## (Al,Ge):HfO₂, tetragonal P42/nmc, 12.5% Al plus 6.25% Ge cation-site substitution with compensating vacancies on 3.12% of O sites, no applied stress, one SQS realization with cell contents Hf₂₆Al₄Ge₂O₆₂
r2SCAN+rVV10 results
remark: the tetragonal cell is distorted, and is tetragonal only on average
effective CN of O: 3.0
average bond length of O: 2.052 angstrom

## free pair of neutral molybdenum and osmium atoms, pair energy minus the sum of the isolated-atom energies, lowest state found
scalar-relativistic PBE0 results
remark: not checked against measurements
two-body interaction energy at 0.8 Å separation: 645.7 eV
two-body interaction energy at 0.9 Å separation: 380.0 eV
two-body interaction energy at 1 Å separation: 225.6 eV

## CrB-type tungsten monoboride
r2SCAN+SOC results
remark: not checked against measurements
ballistic conductance per unit area across the (001) plane: 1.22 ×10¹⁵ S/m²
ballistic conductance per unit area across the (100) plane: 0.888 ×10¹⁵ S/m²
ballistic conductance per unit area across the (010) plane: 0.960 ×10¹⁵ S/m²
ballistic conductance per unit area across the (110) plane: 0.908 ×10¹⁵ S/m²
ballistic conductance per unit area across the (101) plane: 1.04 ×10¹⁵ S/m²
ballistic conductance per unit area across the (011) plane: 1.17 ×10¹⁵ S/m²

## AlSb (F-43m), Ta on Al's site
DD-RSH-CAM results
remark: a further charge may be stable
highest stable charge q: 1 e

## Si–Ge bond cleavage in SiH(SiH₃)₂-GeH₃ (a cluster model of SiGe) by HF in aqueous solution, 3 additional explicit H₂O, etchant at 1 mol L⁻¹, associative reaction path
LC-ωPBE-D3(BJ)/SMD//B3LYP-D4 results
remark: this method missed its lab check; ωB97M-V's barriers for Ge and SiGe are far above those from measured etch rates
activation free energy at 25 °C (largest rise from the reactants or any earlier minimum): 126.0 kJ mol⁻¹
decadic logarithm of the Eyring–Polanyi rate per bond in s⁻¹ at 25 °C with etchant at 1 mol dm⁻³: -9.3

## Gd-substituted wurtzite GaN (16.7% cation-site substitution), (0001) film, -3% biaxial strain, one Ga₄₀Gd₈N₄₈ SQS
r2SCAN+rVV10 results
volume per cation site: 23.77 Å³
c/a: 1.689
mean wurtzite internal parameter u: 0.3711
σ∥ (mean in-plane stress, tensile positive): -10.7 GPa

## gas-phase abstraction Ir(EtCp)(chd) + OH → Ir(cyclo[C(CHCH3)CHCHCHCH])(chd) + H2O, chd: 1,3-cyclohexadiene
PW6B95-D3(BJ)//ωB97X-D3(BJ) results
remark: the same calculation in ωB97M-V missed its lab check on activation energies
enthalpic barrier at 298 K from infinitely separated reactants along the doublet reaction path: -25.7 kJ mol⁻¹

## EtSH adsorbed on α-cristobalite SiO2(101) with 4.9 F per nm², non-dissociative adsorption, θ = 0.61 nm⁻²
rev-vdW-DF2//r2SCAN+rVV10 results
remark: not checked against measurements
adsorption energy E_ads (negative = exothermic): -0.32 eV

## reaction CO₂* → CO* + O* on Rh(111) precovered with 6.0 CO per nm², 1.01 nm² surface supercell
RPBE//rev-vdW-DF2 results
remark: not checked against measurements
reaction energy at infinite separation of the adsorbed species: 0.15 eV

## O vacancy close to the o-Hf₀.₅Zr₀.₅O₂(100)/a-SiO₂ heterointerface, 1.8 Å into the orthorhombic Hf0.5Zr0.5O2 from interface 1, total charge +1, reaction: H in the O vacancy → the vacancy + H on a nearby anion
r2SCAN results
remark: one path at one site in one model; only H's modes are counted; not checked against measurements
zero-point energy of the transition state minus that of the reactant state, with hydrogen: -0.003 eV
zero-point vibrational energy (ZPVE) correction to the forward barrier height, deuterium case: -0.002 eV
ΔZPE of the reverse barrier with hydrogen: -0.134 eV
ΔE_ZPE,rev (D): -0.095 eV
zero-point vibrational energy (ZPVE) correction to the energy of reaction, with H: 0.132 eV
ZPE(final state) − ZPE(initial state), D isotope: 0.093 eV

## reaction TaO(OH)₂-OTaO(OH)₂ + HO₂⁻ (aq, Ta-O cleavage, anion O-O bond kept, Ta₂O₅ cluster model), pathway with the entering group first bound to the metal, at 1 M etchant with 3 more explicit waters
LC-ωPBE-D3(BJ)/SMD//B3LYP-D4 results
remark: this method missed its lab check; in ωB97M-V/SMD it lies below a neighboring minimum, so is no barrier from that side; includes the metal's uptake of water; the metal may hold too few waters; forms with a further bridge, which can be much lower, were left out
relative Gibbs energy of TS1 (Ta-O formation, 25 °C, separated reactants taken as zero): -89.1 kJ mol⁻¹
relative Gibbs energy of TS2 (hydrogen transfer, 25 °C, separated reactants as zero): -114.4 kJ mol⁻¹

## monoclinic (P21/c) ZrO2 with Tm on 18.8% of the cation sites and compensating vacancies on 4.69% of the O sites, stress-free, one quasi-random Zr26Tm6O61 cell
HSE06 results
remark: not checked against measurements; the monoclinic phase is strongly distorted
shortest pseudocubic lattice parameter: 5.202 angstrom
intermediate pseudocubic lattice parameter: 5.206 angstrom
long-axis lattice parameter of the pseudocubic cell: 5.337 angstrom

## amorphous In-Ga-Zn oxide (In:Ga:Zn = 5:1:3), O atom (neighbours In at 2.13 Å (which has 6 O), In at 2.16 Å (5 O), In at 2.27 Å (5 O), In at 2.28 Å (6 O)), defect-free, quenched sample 4, 1 eV broadening, energy scale calibrated to ZnO's measured peak
r2SCAN with half a core hole results
remark: such values missed their lab check; a learned potential made the glass
O K-edge absorption threshold (taken at a cross-section of 0.25 Mb): 531.72 eV
E_centroid (O K-edge XAS, 528–548 eV): 537.99 eV
energy of the 1st of 2 peaks in the oxygen K-edge X-ray absorption spectrum: 533.8 eV
O K-edge XAS peak position (peak 2 of 2): 538.1 eV

## non-crystalline In–Ga–Zn oxide with [In]:[Ga]:[Zn] = 2:1:1, Zn atom (bonded to 4 O; 3.56 Å from the defect) at an O vacancy (charge +2; the missing O was bonded to 2 In and 2 Ga; nearest metals In at 2.2 Å, In at 2.5 Å, Ga at 2.5 Å, Ga at 2.6 Å and In at 3.0 Å)
r2SCAN results
remark: not checked against measurements; a learned potential made the glass; includes a lasting rearrangement of the glass; without the cell's charged background, about 0.2 eV higher per unit of positive charge; with the core hole its sign may differ
Zn 1s binding energy shift in the initial-state approximation, relative to the Zn mean in the pristine film: -0.18 eV
initial-state Zn 1s core-level binding energy shift relative to the same atom in the defect-free structure: 0.06 eV

## the reaction CH3C* → CH2C* + H* on Mo/Si-terminated tetragonal MoSi2(110)
rev-vdW-DF2 results
remark: this method missed its lab check
Ea from the adsorbed reactant: 0.55 eV

## dimer-reconstructed Si₀.₅Ge₀.₅(100) bearing OH on Si and H on Ge in all dimers, in an alternating left-right pattern along the row, O atom (bonded to 2 Si of the surface; one of 3 alike) of reacted O3 (split into 3 × O (on Si)), coverage 0.82 × 10¹⁴ cm⁻²
PBEsol ΔSCF on r2SCAN+rVV10 geometries results
remark: not checked against measurements; one random arrangement of the alloy; other products may be lower
O 1s CLS vs. O-bonded O in gas-phase O₃: -6.27 eV

## gas-phase abstraction Mo((CH3)3CN)2(N(CH3)2)2 + H → Mo(CH3C(CH2)(CH3)N)((CH3)3CN)(N(CH3)2)2 + H2
PBE0-D3(BJ)//ωB97X-D3(BJ) results
remark: the same calculation in ωB97M-V missed its lab check on transition metals' reaction enthalpies; a species has a lower, rearranged form
ΔHr(T = 298 K): -0.6 kJ mol⁻¹

## second intermediate in the aqueous cleavage of the Si-N bond of Si(NHSiH3)2F-NHSiH3 (a cluster model of silicon nitride) by HO2⁻ (keeping its O-O bond), 3 further explicit waters, etchant at 1 mol/L, associative path; at this point: adduct
ωB97M-V/SMD//B3LYP-D4 results
Wiberg bond index of the Si–N bond to the leaving group: 0.49
charge of the central Si in Knizia's intrinsic atomic orbital scheme: 1.78 e
leaving-nitrogen IAO charge: -0.95 e
Si-O Wiberg bond order (new bond): 0.56

## Au segregated at the Σ5 (210)[001] symmetric tilt grain boundary in fcc Cu, one impurity atom per 0.86 nm²
PBEsol results
remark: only its sign in r2SCAN was checked against measurements
Rice-Wang change in work of separation per solute atom, solute at its most stable site on either fracture surface (negative if embrittling): 0.01 eV

## near-interface Ge dangling bond (back bonds: 2 Ge, 1 O) in Al₂O₃ on Ge(001), 0.3 Å into the Ge from interface 2, the lower (001) face of Ge against Al2O3, total charge 0, reaction: Ge• + H2O → Ge-OH + H
r2SCAN + harmonic transition-state theory results
remark: one path at one site in one model; the bonds that change differ from those named; the released atom ends up bonded, not free; only H's modes are counted; no tunnelling; not checked against measurements
KIE (kH/kD) of the forward reaction at 125 °C: 3.7
KIE (kH/kD) of the forward reaction at 400 °C: 2.3
hydrogen-to-deuterium isotope effect on the backward reaction rate at 125 °C: 2.4
hydrogen-to-deuterium isotope effect on the backward reaction rate at 400 °C: 1.9

## the gas-phase dissociative ionization e⁻ + TeCl(OEt) → TeCl + OEt⁺ (rearranged) + 2 e⁻
r2SCAN-D4//ωB97X-D3(BJ) results
remark: not checked against measurements
thermodynamic threshold (T = 0 K): 8.50 eV

## initially bare Ge(100), with buckled dimers (p(2×2)), after adsorbing 1.6 HCl per nm², 1.28 nm² cell
r2SCAN+rVV10 results
mean net atomic charge (Bader) of added H with 1 Ge neighbours: -0.28 e
average H–Ge bond length of added H bonded to 1 Ge: 1.534 angstrom

## tetragonal pentamolybdenum trisilicide (I4/mcm), missing Mo atom, the 16k Mo site
LAK + defect scattering theory results
remark: not checked against measurements
Δρ0,avg/c in the dilute limit: 52.2 μΩ cm per at.%

## (0001)-oriented α-Al₂O₃ with a hydroxylated surface (15.3 bridging OH sites/nm²), band of the antisymmetric Mo-F stretch of F bonded to Mo (4 modes per cell) at the reacting site before the step O-MoF5* + H2O → O-MoF4(OH)* + HF (earlier: MoF6 binds at O-H and loses F as HF), 1.4 nm² supercell
PBEsol results
remark: not checked against measurements; less sure, as it couples to atoms that were held
IR band intensity per simulation cell (electric field along the surface normal): 30 km/mol